According to DFT-r2SCAN, WPt (Pmma) has a mean Fermi velocity of 4.257 10⁵ m/s, a shear modulus (Hill average) of 158.7 GPa, a Young's modulus (Hill average) of 409.0 GPa, a Poisson's ratio (Hill average) of 0.288, a longitudinal speed of sound in a polycrystal of 5.097 km/s and a transverse speed of sound in a polycrystal of 2.779 km/s. According to DFT-HSE06, La2PtGa (P4/mmm, no. 123) has a mean Fermi velocity of 4.771 10⁵ m/s.